According to ωB97X-D3(BJ), the gas-phase reaction Mo(MeCp)(CO)(NO) + Si(OH)(NH2)3 → MoH(OSi(NH2)3)(MeCp)(CO)(NO) (second reactant: a molecular model of a silanol on nitride; surface modeled: silicon nitride) has a Hirshfeld charge of Mo in the first reactant of 0.43 e, a d(H–O) of the reacting bond in the second reactant of 0.96 Å and a Mayer bond index for the H-O bond that reacts in the second reactant of 0.94.
At the ωB97X-D3(BJ) level, the gas-phase addition MoO2Br2 + SiH4 → Mo(SiH3O)(OH)Br2 shows a Hirshfeld charge of Mo in the first reactant of 0.83 e, a d(H–Si) of the reacting bond in the second reactant of 1.48 Å and a Mayer bond index for the H-Si bond that reacts in the second reactant of 0.96.
According to ωB97X-D3(BJ), the gas-phase reaction Mo(cyclo[CH2CHCHCHCHCHCH])(CO)2 + SiH3NHSiH3 → MoH(cyclo[CH2CHCHCHCHCHCH])(N(SiH3)2)(CO)2 (second reactant: a molecular model of an imide bridge; surface modeled: silicon nitride) has a Hirshfeld charge of Mo in the first reactant of 0.37 e, a d(H–N) of the reacting bond in the second reactant of 1.01 Å and a Mayer bond index for the H-N bond that reacts in the second reactant of 0.91.
At the ωB97X-D3(BJ) level, the gas-phase addition of N2H4 to MoOF4 to form Mo(NH2NH)(OH)F4 shows a Hirshfeld charge of Mo in the first reactant of 1.13 e, a d(H–N) of the reacting bond in the second reactant of 1.02 Å and a Mayer bond index for the H-N bond that reacts in the second reactant of 0.99.
At the ωB97X-V level, the gas-phase oxidative addition MoCp(CO)(NO) + CH3OH → MoH(CH3O)Cp(CO)(NO) shows a Hirshfeld charge of Mo in the first reactant of 0.43 e.
According to ωB97X-D3(BJ), the gas-phase addition of NH3 to MoO2Cl2 to form Mo(NH2O)(OH)Cl2 has a Hirshfeld charge of Mo in the first reactant of 0.89 e, a d(H–N) of the reacting bond in the second reactant of 1.01 Å and a Mayer bond index for the H-N bond that reacts in the second reactant of 1.00.
According to ωB97X-D3(BJ), the gas-phase addition of HCl to MoO2Br2 to form MoO(OH)Br2Cl has a Hirshfeld charge of Mo in the first reactant of 0.83 e, a d(H–Cl) of the reacting bond in the second reactant of 1.28 Å and a Mayer bond index for the H-Cl bond that reacts in the second reactant of 0.99.
According to ωB97X-D3(BJ), the gas-phase reaction MoO2Br2 + Si(OH)3(Si(OH)3) → Mo(OSi(OH)3)2Br2 (second reactant: a molecular model of an oxygen vacancy, which is an Si-Si bond; surface modeled: silica) has a Hirshfeld charge of Mo in the first reactant of 0.83 e, a Si–Si distance of the second reactant's reacting bond of 2.32 Å, a MBO(Si–Si) for the reacting bond in the second reactant of 0.88 and a Hirshfeld partial charge on Si at the reaction site of the second reactant of 0.42 e.
According to ωB97X-D3(BJ), the gas-phase reaction MoOCl4 + Si(OH)(CH3)(OSiH3)2 → Mo(OSi(CH3)(OSiH3)2)(OH)Cl4 (second reactant: a molecular model of a silanol beside a methyl; surface modeled: a low-k organosilicate) has a Hirshfeld charge of Mo in the first reactant of 0.82 e, a d(H–O) of the reacting bond in the second reactant of 0.96 Å and a Mayer bond index for the H-O bond that reacts in the second reactant of 0.93.
At the ωB97X-D3(BJ) level, the gas-phase addition MoO2I2 + SiH4 → Mo(SiH3O)(OH)I2 shows a Hirshfeld charge of Mo in the first reactant of 0.75 e, a d(H–Si) of the reacting bond in the second reactant of 1.48 Å and a Mayer bond index for the H-Si bond that reacts in the second reactant of 0.96.
According to ωB97X-D3(BJ), the gas-phase reaction Mo(MeCp)(CO)(NO) + HOSiH2OSiH2OH → MoH(OSiH2OSiH2OH)(MeCp)(CO)(NO) (second reactant: a molecular model of a pair of neighbouring silanols; surface modeled: silica) has a Hirshfeld charge of Mo in the first reactant of 0.43 e, a d(H–O) of the reacting bond in the second reactant of 0.97 Å and a Mayer bond index for the H-O bond that reacts in the second reactant of 0.93.
According to ωB97X-D3(BJ), the gas-phase addition of SiH4 to MoO2Cl2 to form MoH(O)(SiH3O)Cl2 has a Hirshfeld charge of Mo in the first reactant of 0.89 e, a d(Si–H) of the reacting bond in the second reactant of 1.48 Å, a Mayer bond index for the Si-H bond that reacts in the second reactant of 0.96 and a Hirshfeld atomic charge q(Si) in the second reactant of 0.29 e.
According to ωB97X-D3(BJ), the gas-phase reaction Mo(CO)5 + B(OH)(OSiH3)2 → MoH(OB(OSiH3)2)(CO)5 (second reactant: a molecular model of boron's hydroxyl; surface modeled: silica) has a Hirshfeld charge of Mo in the first reactant of 0.27 e, a d(H–O) of the reacting bond in the second reactant of 0.96 Å and a Mayer bond index for the H-O bond that reacts in the second reactant of 0.91.
According to ωB97X-D3(BJ), the gas-phase addition MoO2I2 + BH3 → MoH(O)(BH2O)I2 has a Hirshfeld charge of Mo in the first reactant of 0.75 e, a d(B–H) of the reacting bond in the second reactant of 1.20 Å, a Mayer bond index for the B-H bond that reacts in the second reactant of 0.98 and a Hirshfeld atomic charge q(B) in the second reactant of 0.18 e.
At the ωB97X-D3(BJ) level, the gas-phase addition of H2O to MoO2I2 to form MoO(OH)2I2 shows a Hirshfeld charge of Mo in the first reactant of 0.75 e, a d(H–O) of the reacting bond in the second reactant of 0.96 Å and a Mayer bond index for the H-O bond that reacts in the second reactant of 1.00.
At the ωB97X-D3(BJ) level, the gas-phase reaction MoOF4 + SiF(OSiH3)3 → Mo(OSi(OSiH3)3)F5 (second reactant: a molecular model of a fluoride; surface modeled: silica) shows a Hirshfeld charge of Mo in the first reactant of 1.13 e, a d(Si–F) of the reacting bond in the second reactant of 1.58 Å, a Mayer bond index for the Si-F bond that reacts in the second reactant of 1.22 and a Hirshfeld partial charge on Si at the reaction site of the second reactant of 0.63 e.
At the ωB97X-D3(BJ) level, the gas-phase addition MoOF4 + HI → Mo(OH)F4I shows a Hirshfeld charge of Mo in the first reactant of 1.13 e, a d(H–I) of the reacting bond in the second reactant of 1.61 Å and a Mayer bond index for the H-I bond that reacts in the second reactant of 0.99.
According to ωB97X-D3(BJ), the gas-phase oxidative addition Mo(CO)5 + SiH2Cl2 → Mo(SiH2Cl)Cl(CO)5 has a Hirshfeld charge of Mo in the first reactant of 0.27 e, a d(Si–Cl) of the reacting bond in the second reactant of 2.04 Å, a Mayer bond index for the Si-Cl bond that reacts in the second reactant of 1.18 and a Hirshfeld atomic charge q(Si) in the second reactant of 0.35 e.
According to ωB97X-D3(BJ), the gas-phase addition of H2 to MoOCl3 to form MoH(OH)Cl3 has a Hirshfeld charge of Mo in the first reactant of 0.76 e, a H–H distance of the second reactant's reacting bond of 0.76 Å and a MBO(H–H) for the reacting bond in the second reactant of 1.00.
At the ωB97X-D3(BJ) level, the vapor-phase oxidative addition (OA) step Mo(CO)5 + Si2H6 → Mo(SiH3)2(CO)5 shows a Hirshfeld charge of Mo in the first reactant of 0.27 e, a Si–Si distance of the second reactant's reacting bond of 2.33 Å, a MBO(Si–Si) for the reacting bond in the second reactant of 0.95 and a Hirshfeld partial charge on Si at the reaction site of the second reactant of 0.2 e.
According to ωB97X-V, the gas-phase oxidative addition MoCp(CO)(NO) + H2O → MoHCp(OH)(CO)(NO) has a Hirshfeld charge of Mo in the first reactant of 0.43 e.
According to ωB97X-D3(BJ), the gas-phase addition of H2O to MoO2Br2 to form MoO(OH)2Br2 has a Hirshfeld charge of Mo in the first reactant of 0.83 e, a d(H–O) of the reacting bond in the second reactant of 0.96 Å and a Mayer bond index for the H-O bond that reacts in the second reactant of 1.00.